First-principles data

Q: What does r²SCAN+rVV10 give for tetragonal In$_4$Hf$_2$Y (space group I4/mmm)?
A: The density is 9.40 g/cm³, the energy above competing phases is 149 meV/atom, the cohesive energy is 4.31 eV/atom and the states at Fermi level is 0.52 per eV per atom.